## Si0.5Ge0.5 grown pseudomorphically on Si(001), Si atom (bonded to 3 Si at 2.34 to 2.35 Å and 1 Ge at 2.38 Å; 4.6 Å from the defect's centre; 7.7 Å into the Si0.5Ge0.5 from the other interface) at interstitial H (charge -1; 7.9 Å into the Si0.5Ge0.5 from the interface) in a stack
HSE06 ΔSCF results
remark: atoms' shifts narrowly missed their lab check; one small model of the interface; the frozen core made Si's shifts 12% too large in test molecules
Si 2p BE shift (reference: mean line position inside defect-free Si0.5Ge0.5): -0.28 eV

## shorted metal-ferroelectric-metal structure of Pca2_1 Hf0.5Zr0.5O2(001) with W(110) as top and bottom electrodes, 8 cation layers thick, ordered alloy, bcc W strained to match the film, abrupt interfaces, single domain, polarization referenced to cubic fluorite
RPBE on r2SCAN+rVV10 geometries results
remark: the same calculation in r2SCAN+rVV10 missed its lab check; includes any change in the interface's bonding
electron barrier change ΔΦ_n upon polarization switching (away from the electrode minus toward it): -0.45 eV

## amorphous In-Ga-Zn-O (In:Ga:Zn = 3:2:1), Ga atom (with a share of the trapped electrons; neighbours O at 1.83, 1.89 and 1.91 Å; nearest metal Ga at 2.44 Å; 1.66 Å from the defect) at an O vacancy (charge 0; the missing O was bonded to 2 In and 2 Ga; nearest metals Ga at 1.7 Å, Ga at 1.8 Å, In at 2.0 Å, In at 2.4 Å and In at 3.5 Å)
HSE06 on r2SCAN geometries results
remark: such values missed their lab check; a learned potential made the glass; includes a lasting rearrangement of the glass
nuclear quadrupole coupling constant C_Q of ⁷¹Ga: 21.3 MHz
asymmetry parameter of the nuclear quadrupole interaction: 0.19

## clean Ru(0001) surface, band of the skeletal bend at CH bonded to two C, Pt and Ru (mixed with the bend of CH bonded to two C, Pt and Ru; the higher in wavenumber of 2 such; one mode per cell) at the reacting site after the step Pt(MeCp)Me3 → C9H15Pt* + H* (Pt(MeCp)Me3 dissociates at a C-H bond of the ring's methyl), 1.0 nm² surface cell
r2SCAN+rVV10 results
remark: not checked against measurements; the product may have lower forms
surface-normal component of the infrared intensity per cell: 0.3 km/mol

## fluorinated monoclinic HfO2(-111) with 18.3 × 10¹⁴ F atoms/cm², one impact of a neutral 75 eV Ar atom, 0° incidence, targeted 0.1 Å from the highest atom, which is F, passing 0.08 Å from F 1.8 Å over the top and 0.69 Å from Hf level with the top, 0 K slab, z positive into the surface from the host's highest atom
r2SCAN molecular dynamics results
remark: one trajectory, not a mean
potential energy change at 0.7 fs: 0.00 eV
potential energy change at 4.1 fs: 0.15 eV
potential energy change at 7.5 fs: 2.16 eV
potential energy change at 11.1 fs: 15.26 eV
potential energy change at 14.6 fs: 32.49 eV
potential energy change at 16.5 fs: 38.82 eV

## VSi2 (P6_222), off-center substitutional H at the Si site
r2SCAN + defect scattering theory results
remark: not checked against measurements; only the initial slope, as a whole at.% may add far less; another form may be the real one
specific residual resistivity along the c axis (dilute limit): 24.8 μΩ cm per at.%

## amorphous In-Ga-Zn-O (In:Ga:Zn = 1:4:1), Ga atom (bonded to 4 O; 2.76 Å from the defect) at an O vacancy holding two H (charge +2; as one H on metal and a hydroxyl; the missing O was bonded to 3 Ga; nearest metals Ga at 1.5 Å, Zn at 2.9 Å, Ga at 3.0 Å, Ga at 3.0 Å and Ga at 3.0 Å)
HSE06 on r2SCAN geometries results
remark: such values missed their lab check; a learned potential made the glass; includes a lasting rearrangement of the glass
nuclear quadrupole coupling constant C_Q of ⁷¹Ga: 27.4 MHz

## Si-O scission by HF(aq) in SiF3-OZr(OH)3 (Zr silicate cluster), microsolvated by 3 extra waters, 1 mol/L etchant, associative route
r2SCAN-D4/SMD//B3LYP-D4 results
remark: this method missed its lab check; the change with temperature is unreliable; the metal has fewer neighbors than in many solids, so may react far more easily than its film; the metal may hold too few waters; forms with a further bridge, which can be much lower, were left out
decadic logarithm of the Eyring–Polanyi rate per bond in s⁻¹ at 80 °C with etchant at 1 mol dm⁻³: 7.7

## the reaction SiH2I2* → SiH2I* + I* on Si-terminated tetragonal MoSi2(112) precovered with 4.0 N(CH3)2 per nm², 1.24 nm² cell
harmonic transition-state theory on rev-vdW-DF2 results
remark: this method missed its lab check on clean surfaces' barriers; the barrier may be too high, as the path starts above the reactants' lowest state; the surface itself rearranges; the layer rearranges into a higher form than its reference, and a lower one may exist; DFT didn't follow the whole path
log10 k_fwd (s⁻¹) at 200 °C: -1.7
log10 k_fwd (s⁻¹) at 300 °C: 0.8
log10 k_fwd (s⁻¹) at 400 °C: 2.6
log₁₀(k_−1/s⁻¹), reverse step, per site with θ = 1 for each reacting adsorbate, T = 300 °C: -5.4
log10 of the reactive uptake coefficient at 300 °C, excluding site blocking by the layer: -12.8

## the aqueous cleavage of the Ti-N bond of Ti(OH)3-NH2 (a cluster model of the oxidised surface of a nitride of Ti) by H3PO4, 3 further explicit waters, etchant at 1 mol/L, a path on which the metal first binds the new group
r2SCAN-D4/SMD//B3LYP-D4 results
remark: this method missed its lab check; the metal has fewer neighbors than in many solids, so may react far more easily than its film; the metal may hold too few waters; ωB97M-V's barriers on metals are below measured ones
ΔG‡ at 25 °C (maximum rise in G from the reactants or any prior minimum): 45.8 kJ mol⁻¹
decadic logarithm of the Eyring–Polanyi rate per bond in s⁻¹ at 25 °C with etchant at 1 mol dm⁻³: 4.8

## Sc in place of one Al atom 4.4 Å below the Al/Ir-terminated IrAl(110) surface
rev-vdW-DF2 results
remark: this method missed its lab check on pure metals
energy to replace one aluminum atom with scandium using the elemental solids as reservoirs: -0.12 eV

## single Sb impurity in hydrogenated a-SiC with 42% H, q = 0, ensemble mean over amorphous models, lowest-energy site in each
r2SCAN meta-GGA results
remark: not checked against measurements; the glass is a bond-switching model
insertion energy relative to bulk Sb: 1.81 eV
incorporation energy relative to an isolated Sb atom: -0.73 eV

## amorphous In-Ga-Zn oxide (In:Ga:Zn = 1:1:2), O atom (bonded to 2 In and 2 Zn; 3.31 Å from the defect) at interstitial H (charge -1; as a hydroxyl; nearest metals Zn at 2.5 Å, Zn at 2.5 Å, Zn at 2.7 Å, Ga at 2.8 Å and In at 3.1 Å)
HSE06 on r2SCAN geometries results
remark: such values missed their lab check; a learned potential made the glass; it may ionize in a larger cell; metals trap two of the electrons, and in HSE06 such forms are almost never as stable as charge +1; includes a lasting rearrangement of the glass
¹⁷O quadrupole coupling C_Q (eQV_zz/h): 3.57 MHz

## (10-10) surface of β-Si3N4 with NH2 and NH coverages of 4.5 and 4.5 nm⁻², surface N atom (bonded to 3 H and Si; donating an H bond to Br, donating 2 H bonds to N; level with the adsorbate-free surface's top heavy atom) beside reacted HBr (split into Br (with no bond to the surface) and H (on N)), surface coverage 0.76 nm⁻²
r2SCAN+rVV10 results
remark: other products may be lower
minimum bond distance r_min(N–H): 1.03 Å
longest N–H bond length: 1.05 Å
N–Si bond length: 1.83 Å
shortest donated H···N hydrogen-bond length: 1.89 Å
H···Br distance of the donated hydrogen bond: 2.27 Å

## slab model of the tetragonal Hf0.5Zr0.5O2 (101) surface (P42/nmc, free-standing, 6 cation layers), indexed on a 3.6 × 3.6 × 5.2 Å cell, Hf and Zr in alternate planes, 1×2 cell, bare, doped with 2 La for Hf and 1 O vacancy per 90 Å² cell, dopants in the second cation layer at the face with the lower vacuum level before doping
one-shot HSE06 on r2SCAN+rVV10 orbitals and geometries results
remark: not checked against measurements; the k-mesh can miss a band edge
IE at the face with the higher vacuum level in the undoped film: 8.03 eV
E_vac − E_VBM at the face with the lower vacuum level before doping: 7.15 eV
electron affinity at the face with the higher vacuum level before doping: 2.80 eV
EA, face with the lower undoped vacuum level: 1.92 eV
computed E_gap (counting any surface states): 5.2 eV

## monoclinic ZrO2 (P2_1/c), strontium-vacancy pair (Sr(Zr)–Vac(O)), charge -1, spin 1/2, on the O site with 3 Zr at a mean 2.09 Å, about C1 symmetry, nucleus: O with 4 Zr at 2.10 to 2.28 Å, 5.54 Å from the atom with the most spin
r2SCAN on HSE06 geometries results
nuclear quadrupole coupling constant of ¹⁷O: -0.74 MHz
integrated spin magnetization in the atom's Voronoi volume: 0.011 electrons

## theta-Al2O3, hydrogen-hydrogen pair (H(i)–H(i)), charge +1, spin 1/2, about C1 symmetry, nucleus: Al with 6 O at 1.85 to 2.01 Å, 3.99 Å from the atom with the most spin
r2SCAN on HSE06 geometries results
remark: this charge is never the stable one
²⁷Al quadrupolar coupling constant: 3.03 MHz
integrated spin magnetization in the atom's Voronoi volume: 0.005 electrons

## titanium cluster containing 2 atoms, supported on silver(111), lowest total energy among the structures sampled, no cluster-surface reaction
GGA-PBEsol results
remark: the same calculation in r2SCAN+rVV10 missed its lab check
energy gain per atom on clustering of isolated adatoms (positive if clustering is favorable): 0.74 eV
energy to remove one atom from the cluster as an isolated adatom: 1.49 eV
energy per atom relative to the bulk metal: 1.99 eV
energy released per atom on forming the adsorbed cluster from free gas-phase atoms (positive if exothermic): 3.83 eV

## one Si atom on free-standing h-BN monolayer with a V_4 pore (one N plus three neighbours removed) whose 6 rim atoms each bond one H, permeation TS
r2SCAN+rVV10 results
total m_spin: 0.00 μ_B

## gaseous Ni(allyl)(hfac), name: (allyl)(hexafluoroacetylacetonato)nickel
PBE0-D3(BJ)//ωB97X-D3(BJ) results
remark: not checked against measurements
first adiabatic ionization energy (cation relaxes to a rearranged structure): 8.26 eV
EA (vertical): 0.98 eV
electron affinity (adiabatic): 1.43 eV
E(neutral) − E(anion) at the anion's equilibrium geometry: 1.74 eV

## aqueous scission of the molybdenum–oxygen bond in MoO2(OH)-OMoO2OH (a molecular model for MoO3) by HF in the presence of H3O⁺, via initial addition of the incoming ligand to the metal, 1 M etchant as a preformed complex, 3 added explicit waters
ωB97M-V/C-PCM//B3LYP-D4 results
remark: this method missed its lab check; the change with temperature is unreliable; rough, as its top isn't a saddle; the metal has fewer neighbors than in many solids, so may react far more easily than its film; the metal may hold too few waters; ωB97M-V's barriers on metals are below measured ones; forms with a further bridge, which can be much lower, were left out
common logarithm of the transition-state theory (TST) rate per bond per second with 1 molar pre-associated etchant at 80 °C: 5.3

## diamond cubic Si, iodine on a lattice site (I(Si)), q = +2, 1 unpaired spin, defect density 1e20 cm⁻³, RTA at 300 K without phonon-carrier scattering
PBEsol (partly with r2SCAN force constants) + T-matrix and Boltzmann transport results
remark: the same calculation in r2SCAN missed its lab check on dopants that give free carriers; leaves out scattering by the defect's spin or reorientation; from a small supercell, whose images affect the defect strongly
cut-off frequency below which phonon modes account for 50% of the lattice heat conduction: 1.3 THz
cutoff phonon mean free path for 50% accumulation of κ_lat: 620 nm

## reactant complex (RC) for the ligand-exchange reaction Hf(CH3)3F + Al(CH3)3 → Hf(CH3)4 + Al(CH3)2F in the gas phase, spin-zero state
PBE0-D3(BJ)//ωB97X-D3(BJ) results
remark: not checked against measurements
enthalpy relative to the separated reactants at 298 K: -73.7 kJ mol⁻¹

## cubic InP (F-43m), lithium-for-indium substitution (Li(In)), charge -2, Td symmetry, atom: the defect's Li, with 4 P as neighbours
r2SCAN meta-GGA results
Einstein frequency along the stiffest axis (all other atoms fixed): 380 cm^-1
Einstein wavenumber along the intermediate principal axis (all other atoms fixed): 380 cm^-1
lowest principal Einstein frequency of the atom with the rest of the lattice held fixed: 377 cm^-1